Crystal; Symmetry; Case; Method; Remark; Result
monoclinic tungsten trioxide; P2_1/c; uniaxial [010] strain of +3%; r2SCAN meta-GGA; doubtful: the cells may differ in a second way, such as a distortion that only some of them made, so their differences needn't come from the stated change; "energy difference ΔE with respect to the unstrained lattice -1.277 meV per atom; uniaxial stress (tension positive) 0.695 GPa"
MgZnSe2; P-4m2; +1.5% shear strain between [100] and [001]; r2SCAN meta-GGA; -; "energy difference ΔE with respect to the unstrained lattice 0.528 meV per atom; τ_shear 0.456 GPa"
orthorhombic MnCo; Pmma; -0.5% equibiaxial strain in (001); PET-OMat-S (machine-learned potential); -; "energy difference ΔE with respect to the unstrained lattice 0.649 meV per atom; half-trace of the in-plane stress tensor (compression negative) -2.058 GPa"
ceria (CeO2); Fm-3m; uniaxial ε_[001] = +1.5%, ε_⊥ = 0; SOGGA; -; "energy difference ΔE with respect to the unstrained lattice 2.875 meV per atom; uniaxial stress (tension positive) 5.278 GPa"
β-Al2TiO5; Cmcm; +1.2% uniaxial strain along [010]; rigid-ion Morse (force field); doubtful: it relaxed to a cell whose proportions differ from the given one's by over 8%; "energy difference ΔE with respect to the unstrained lattice 0.995 meV per atom; uniaxial stress (tension positive) 2.562 GPa"
PdSe2; P21/c; +1% biaxial strain in the (001) plane; optB88-vdW; -; "energy difference ΔE with respect to the unstrained lattice 0.953 meV per atom; half-trace of the in-plane stress tensor (compression negative) 0.685 GPa"
monoclinic bismuth selenide (Bi2Se3); P2_1/m; -4.5% equibiaxial strain in (100); BLYP; -; "energy difference ΔE with respect to the unstrained lattice 21.58 meV per atom; half-trace of the in-plane stress tensor (compression negative) -2.152 GPa"
monoclinic ordered Ga1.5Al0.5NP; Cm; uniaxial [010] strain of -0.75%; PET-OMat-S+D3(BJ) (machine-learned potential); -; "energy difference ΔE with respect to the unstrained lattice 0.537 meV per atom; uniaxial stress (tension positive) -1.432 GPa"
trigonal ordered In0.25Ga0.75P0.75Sb0.25; P3m1; -0.8% equibiaxial strain in (11-20); DFT-LDA; -; "energy difference ΔE with respect to the unstrained lattice 1.242 meV per atom; half-trace of the in-plane stress tensor (compression negative) -1.104 GPa"
rhombohedral BeZnTe2; R3m; ε_biax = +2.4% in the (0001) plane, all other strains zero; MACE-MPA-0 (machine-learned potential); -; "energy difference ΔE with respect to the unstrained lattice 12.36 meV per atom; half-trace of the in-plane stress tensor (compression negative) 2.974 GPa"
trigonal ScTlSnBr6; P312; uniaxial ε_[1-100] = +1.5%, ε_⊥ = 0; r2SCAN+rVV10; -; "energy difference ΔE with respect to the unstrained lattice 0.786 meV per atom; uniaxial stress (tension positive) 0.485 GPa"
cubic magnesium telluride (MgTe); F-43m; uniaxial [001] strain of +2%; PET-MAD-S 1.6 (machine-learned potential); -; "energy difference ΔE with respect to the unstrained lattice 1.004 meV per atom; uniaxial stress (tension positive) 0.442 GPa"
CsPbBr3; R-3c; -3% biaxial strain in the (0001) plane; GGA-PBEsol; -; "energy difference ΔE with respect to the unstrained lattice 6.174 meV per atom; half-trace of the in-plane stress tensor (compression negative) -0.804 GPa"
orthorhombic ordered InP0.25As0.25Sb0.5; Pmm2; ε_biax = +1% in the (001) plane, all other strains zero; GGA-PBEsol; -; "energy difference ΔE with respect to the unstrained lattice 2.091 meV per atom; half-trace of the in-plane stress tensor (compression negative) 1.073 GPa"
Ba2N2Br; C2/c; -1.6% uniaxial strain along [100]; PET-MAD-S 1.6 (machine-learned potential); -; "energy difference ΔE with respect to the unstrained lattice 0.813 meV per atom; uniaxial stress (tension positive) -0.641 GPa"
β-beryllium oxide; -; ε_biax = +4.5% in the (110) plane, all other strains zero; r2SCAN+D3(BJ); -; "energy difference ΔE with respect to the unstrained lattice 46.04 meV per atom; half-trace of the in-plane stress tensor (compression negative) 21.29 GPa"